r2SCAN+SOC run on hexagonal NbZrHf2N4 in P-6m2, Ti atom occupying a Zr lattice site (Ti_Zr), 1/4 substitution finished: near-Fermi-level density of states (DOS, window half-width ≈ 0.4 eV) = 0.343 states/eV per atom
r2SCAN run on trigonal Ag3Rh2Mg4 in P-3m1, neutral antisite Mg on the Rh sublattice (Mg_Rh), supercell size: 36 atoms finished: near-Fermi-level density of states (DOS, window half-width ≈ 0.4 eV) = 0.317 states/eV per atom
HSE06 run on L10 AuCu in P4/mmm, Cd substituting for Au, 1 in 16 finished: near-Fermi-level density of states (DOS, window half-width ≈ 0.4 eV) = 0.240 states/eV per atom
GAM run on ZrPdZn11 in P-1, neutral Pd-on-Zn antisite (next to 1 Pd, 9 Zn and 2 Zr), 26-atom cell finished: near-Fermi-level density of states (DOS, window half-width ≈ 0.4 eV) = 0.343 states/eV per atom
HSE06 run on Rh2NiZn3 in P-3m1 finished: near-Fermi-level density of states (DOS, window half-width ≈ 0.4 eV) = 0.298 states/eV per atom
r2SCAN run on orthorhombic Au5Pt5Ba2 in Pmmm finished: near-Fermi-level density of states (DOS, window half-width ≈ 0.4 eV) = 0.427 states/eV per atom
r2SCAN run on tetragonal ZnAgCr4S8 in I-4m2, neutral antisite Cr on the S sublattice (Cr_S) (next to 3 Cr and 1 Zn), supercell size: 28 atoms finished: near-Fermi-level density of states (DOS, window half-width ≈ 0.4 eV) = 0.112 states/eV per atom, spin polarisation in the vicinity of the Fermi level = 75.58 %, total magnetic moment per cell = 29.98 Bohr magnetons, maximum spin magnetic moment on a single atom = 3.903 Bohr magnetons
r2SCAN run on rhombohedral Zr6CO in R32, neutral N at an interstitial site (N_i), supercell size: 32 atoms finished: near-Fermi-level density of states (DOS, window half-width ≈ 0.4 eV) = 0.741 states/eV per atom
PBEsol run on rhombohedral DyRbO2 in R-3m, Ca atom occupying a Dy lattice site (Ca_Dy), 1/7 substitution finished: near-Fermi-level density of states (DOS, window half-width ≈ 0.4 eV) = 0.954 states/eV per atom, spin polarisation in the vicinity of the Fermi level = -100 %, total magnetic moment per cell = 31 Bohr magnetons, maximum spin magnetic moment on a single atom = 4.909 Bohr magnetons
r2SCAN run on rhombohedral Ti8CN4 in R-3m finished: near-Fermi-level density of states (DOS, window half-width ≈ 0.4 eV) = 0.510 states/eV per atom
r2SCAN run on A15 PdV3, Rh atom occupying a Pd lattice site (Rh_Pd), 1/8 substitution finished: near-Fermi-level density of states (DOS, window half-width ≈ 0.4 eV) = 1.229 states/eV per atom
r2SCAN run on rhombohedral Ti3Ta5C8 in R3m, P atom occupying a C lattice site (P_C) (site 2 of 8), dopant: P, 12.5% finished: near-Fermi-level density of states (DOS, window half-width ≈ 0.4 eV) = 0.346 states/eV per atom